Computed values

CsRbSiO3 (C2/m) was studied in PBE0, where its volume equals 20.4 Å³ per atom.